{"formula": "amorphous InGaZnO4 cooled from the melt at 270 K/ps", "case": "In atom (neighbours O at 2.11, 2.19, 2.21, 2.23 and 2.41 Å; H at 1.76 Å; nearest metal Ga at 3.01 Å; 1.76 Å from the defect) at interstitial H (charge -1; as H on metal; nearest metals In at 1.8 Å, In at 2.8 Å, Zn at 3.1 Å, Ga at 3.1 Å and Zn at 3.3 Å)", "xc": "r2SCAN ΔSCF", "remark": "not checked against measurements; a learned potential made the glass; usually not the lowest form at this charge; without the cell's charged background, about 0.2 eV higher per unit of positive charge", "EB(In 3d) − ⟨EB(In 3d, defect-free film)⟩ [eV]": -0.63}